First-principles data

formula & case & functional & remark & infrared intensity (per cell, field normal to the surface) [km/mol] \\
\hline
(0001) face of beta-Si$_{3}$N$_{4}$ carrying 6.0 NH$_{2}$ sites and 6.0 NH sites per nm² & band of the antisymmetric C-H stretch of CH2 bonded to C and N (mixed with the C-H stretch of CH3 bonded to N; one mode per cell) at the reacting site before the step N-Hf(NH2)(NEtMe)2* + NH3 → N-Hf(NH2)2(NEtMe)* + HNEtMe (earlier: Hf(NEtMe)4 binds at N-H and loses NEtMe as HNEtMe, then NH3 replaces the grafted group's NEtMe with NH2, releasing HNEtMe), lateral cell size 1.5 nm² & GGA-PBEsol & not checked against measurements & 37 \\
hydroxylated monoclinic HfO$_{2}$($\bar{1}$11) with terminal and bridging OH densities of 2.3 and 2.3 nm⁻² respectively & band of the antisymmetric Mo-O stretch of O bonded to Hf and Mo (2 modes per cell) at the reacting site before the step O-MoO2Cl* + H2O → O-MoO2(OH)* + HCl (earlier: MoO2Cl2 binds at O-H and loses Cl as HCl), lateral cell size 1.3 nm² & GGA-PBEsol & not checked against measurements & 27 \\
low-cristobalite SiO$_{2}$(101) (single-silanol coverage: 4.9 nm⁻²) & band of the Si-O stretch of OH bonded to Si and Sn (one mode per cell) at the reacting site after the step Sn-O-H* + HfCl4 → Sn-O-HfCl3* + HCl (earlier: SnCl4 binds at O-H and loses Cl as HCl, then H2O replaces the grafted group's Cl with OH, releasing HCl (three times)), lateral cell size 1.6 nm² & r2SCAN+rVV10 & not checked against measurements; the product may have lower forms; less sure, as it couples to atoms that were held & 13 \\
(2×1)-reconstructed Si(100) surface with each dimer atom capped by a single H & band of the bend of CH bonded to two C and Hf (mixed with the C-C stretch of CH bonded to two C and Hf; the 3rd highest in wavenumber of 6 such; 6 modes per cell) at the reacting site after the step Si-H* + Hf(MeCp)2Me(OMe) → Si-Hf(MeCp)2(OMe)* + CH4, lateral cell size 1.2 nm² & GGA-PBEsol & not checked against measurements; the product may have lower forms & 5.8 \\
Ir(111) with 0.25 ML of O in fcc hollows, (2×2) & band of the bend of CH bonded to two C and Ru (mixed with the bend of CH bonded to two C and Ir; the 3rd highest in wavenumber of 6 such; 3 modes per cell) at the reacting site after the step RuCp2 → Ru(C5H5)* + C5H5*, lateral cell size 1.0 nm² & rev-vdW-DF2 & not checked against measurements; the product may have lower forms & 0.5 \\
(10$\bar{1}$0) surface of AlN with one NH$_{2}$ group bonded to each outermost aluminum and one hydrogen atom to each outermost nitrogen & band of the bend of NH bonded to Al and Hf (mixed with the rock of NH2 bonded to Al; the lower in wavenumber of 2 such; one mode per cell) at the reacting site after the step N-H* + Hf(NMe2)4 → N-Hf(NMe2)3* + HNMe2, lateral cell size 0.9 nm² & rev-vdW-DF2 & not checked against measurements; the product may have lower forms & 2.0 \\
clean Mo(110) & band of the scissor of CH2 bonded to C and three Mo (one mode per cell) at the reacting site before the step Et* + H* → C2H6 (earlier: C2H6 dissociates at a bond to H), lateral cell size 1.1 nm² & GGA-PBEsol & not checked against measurements & 2.1 \\
amorphous InGaZnO4 with 6.9 OH per nm² & band of the wag of SiH2 bonded to two O (mixed with the Si-O stretch of OH bonded to Si; one mode per cell) at the reacting site after the step O-SiH3* + H2O → O-SiH2(OH)* + H2 (earlier: SiH3(NiPr2) binds at O-H and loses NiPr2 as HNiPr2), 1.2 nm² cell & r2SCAN+rVV10 & not checked against measurements; one small patch, and a learned potential made the glass; the product may have lower forms & 0.0 \\
(110) face of zinc-blende ZnS covered with one H$_{2}$S per outermost zinc atom, with one in three molecules dissociated into SH and H & band of the symmetric Hf-Cl stretch of Cl bonded to Hf (mixed with the Zn-S stretch of SH bonded to Hf and Zn; one mode per cell) at the reacting site after the step S-H* + HfCl4 → S-HfCl3* + HCl, lateral cell size 1.2 nm² & r2SCAN+rVV10 & not checked against measurements; the product may have lower forms & 4.2 \\
clean Si0.5Ge0.5(001)-2×1 & band of the Si-Si stretch of SiH2 bonded to two Si (mixed with the Si-Si stretch of SiH3 bonded to Si; one mode per cell) at the reacting site after the step Si2H6(g) → Si2H5* + H* (at the two atoms of one dimer (bare Si and bare Si)), 2.5 nm² cell & r2SCAN+rVV10 & not checked against measurements; the product may have lower forms & 0.2 \\
clean Ru(0001) & band of the scissor of CH2 bonded to C and three Ru (2 modes per cell) at the reacting site after the step ZnEt* → Zn* + Et* (earlier: ZnEt2 dissociates at its bond to Et), lateral cell size 1.0 nm² & r2SCAN+rVV10 & not checked against measurements; the product may have lower forms & 0.0 \\
surface-hydroxylated α-Al$_{2}$O$_{3}$(0001) with bridge-bonded OH at an areal density of 15.3 nm⁻² & band of the skeletal bend at CH bonded to two C (mixed with the C-C stretch of CH bonded to two C; skeletal bend at C bonded to two C and Si; the 2nd highest in wavenumber of 4 such; one mode per cell) at the reacting site after the step O-H* + SiPh(OMe)3 → O-SiPh(OMe)2* + MeOH, lateral cell size 1.4 nm² & GGA-PBEsol & not checked against measurements; the product may have lower forms & 1.8 \\